Calculated properties

Compound & Case & Theory & Shortest bond from adsorbate O to surface Ru [Å] & Longest C-C bond length within the adsorbate [Å] & C-O bond length within the adsorbate [Å] \\
\hline
CH$_{3}$CH(CH$_{3}$)OH adsorbed on Ru(0001) precovered with 2,4-dimethylpentadienyl at 1.3 per nm² & 1.59 nm² cell, dmpd: 2,4-dimethylpentadienyl & rev-vdW-DF2 & 2.34 & 1.52 & 1.46 \\